First-principles data

a free-standing (211) film of 5 cation layers cut from antipolar orthorhombic (Pbca) Hf0.5Zr0.5O2 (indexed on a 10.0 × 5.2 × 5.1 Å cell, Hf and Zr in alternate planes, with 4 × (O replaced by NH) on each face per 90 Å² cell) was studied in r2SCAN+rVV10 (remark: not checked against measurements; sensitive to the arrangement of H), where its ⟨q_Bader⟩ of cations in cation layer 1 (numbered from the higher-E_vac side) equals 2.60 e, its ⟨q_Bader⟩ of cations in cation layer 2 (numbered from the higher-E_vac side) equals 2.67 e, its ⟨q_Bader⟩ of cations in cation layer 3 (numbered from the higher-E_vac side) equals 2.67 e, its ⟨q_Bader⟩ of cations in cation layer 4 (numbered from the higher-E_vac side) equals 2.67 e and its ⟨q_Bader⟩ of cations in cation layer 5 (numbered from the higher-E_vac side) equals 2.59 e.

Within r2SCAN+rVV10, a freestanding HfO2 membrane with (100) faces and 6 cation layers, derived from the centrosymmetric Pbcn polymorph (indexed with a = 4.9 Å, b = 5.7 Å, c = 5.2 Å, clean slab biaxially strained by -3%) (remark: not checked against measurements; it may have no barrier to the lower form; only metastable) is found to have a ⟨q_Bader⟩ of cations in cation layer 1 (numbered from the higher-E_vac side) of 2.59 e, a ⟨q_Bader⟩ of cations in cation layer 2 (numbered from the higher-E_vac side) of 2.65 e, a ⟨q_Bader⟩ of cations in cation layer 3 (numbered from the higher-E_vac side) of 2.65 e, a ⟨q_Bader⟩ of cations in cation layer 4 (numbered from the higher-E_vac side) of 2.66 e, a ⟨q_Bader⟩ of cations in cation layer 5 (numbered from the higher-E_vac side) of 2.65 e and a ⟨q_Bader⟩ of cations in cation layer 6 (numbered from the higher-E_vac side) of 2.56 e.

a free-standing (0001) film of 8 cation layers cut from hexagonal (P-3m1) La2O3 (Miller indices referred to a 3.9 × 3.9 × 6.1 Å cell, clean surface) was studied in r2SCAN+rVV10 (remark: not checked against measurements), where its mean cation q_Bader (cation layer 1 from the surface, two-face average) equals 2.08 e, its mean cation q_Bader (cation layer 2 from the surface, two-face average) equals 2.08 e, its mean cation q_Bader (cation layer 3 from the surface, two-face average) equals 2.08 e and its mean cation q_Bader (cation layer 4 from the surface, two-face average) equals 2.08 e.

Within r2SCAN+rVV10, a free-standing (010) slab of monoclinic (P21/c) ZrO2 with 6 cation layers (with 2 adsorbed H2O per face in a 27 Å² surface unit cell) (remark: not checked against measurements) is found to have a mean cation q_Bader (cation layer 1 from the surface, two-face average) of 2.70 e, a mean cation q_Bader (cation layer 2 from the surface, two-face average) of 2.67 e and a mean cation q_Bader (cation layer 3 from the surface, two-face average) of 2.67 e.